Simulation summary

Crystal, Space group, Case, Functional, Remark, Result
MgRh2Si, P4/mmm, -, HSE03, -, average DOS within approximately ±0.4 eV of the Fermi level 0.292 states/eV per atom
Hf5C4N, C2/m, "(100) face, d_slab = 4.7 Å", DFT (PBEsol), -, surface energy σ 4.44 J m-2
In3B2PAs4, Imm2, "(010) surface, 7.6 Å film", rev-vdW-DF2, -, workfunction 4.57 eV
W2CoRuCu3Ni, C2/m, -, PET-OMat-S (machine-learned potential), -, Debye temperature from elastic constants 313.1 K
La3LuTe2SeS, Pm, -, DFT (PBEsol), -, bulk modulus B_0 72 GPa
NdCo2B2, I4/mmm, "(100) surface, 3.5 Å film", DFT (PBEsol), -, ⟨d_NN⟩ 2.087 Å; extent of the slab's atomic coordinates along the surface normal 2.763 Å; min. internuclear distance 1.837 Å
PdAuSnBi, P3m1, -, hybrid DFT (HSE06), -, average DOS within approximately ±0.2 eV of the Fermi level 0.350 states/eV per atom; mean Fermi velocity ⟨v_F⟩ 10.84 10⁵ m/s
HgZn3S4, P-43m, "S-site Br (Br_S), substitution level 1/16", DFT (LDA), -, calculated maximum gap around the Fermi energy 1.001 eV; calculated ε(lowest unoccupied) − ε(highest occupied) 0.000 eV
TiMoSiGe, Pmm2, -, HSEsol, -, average DOS within approximately ±0.4 eV of the Fermi level 0.412 states/eV per atom
HfSbS4, C2/m, -, r2SCAN+D3(BJ), -, "length of lattice vector a 13.43 Å; b lattice parameter 3.651 Å; cell length c 6.480 Å; ρ 5.112 g/cm3; ⟨d_NN⟩ 2.559 Å; ∠(a, c) of the conventional cell 118.8 degrees"
Rb2Be8As5P, P2/m, -, PET-MAD-S 1.6 (machine-learned potential), -, mean atomic volume 17.5 Å^3/atom
TaVO5, P4/n, "(100) face, d_slab = 3.4 Å", DFT (r2SCAN), doubtful: the cell's symmetry or starting geometry may have kept it from a lower structure, ionization potential 6.79 eV